Simulation summary

Q: What does DFT (r2SCAN) give for Ta5Nb4Ir (P4/mmm)?
A: The density of states at the Fermi level with spin-orbit coupling is 1.11 per eV per atom and the atomisation energy per atom including spin-orbit effects is 7.09 eV/atom.